Computed values

V4N3 in Pbam
functional: DFT-r2SCAN
calculated Eg: 0.0 eV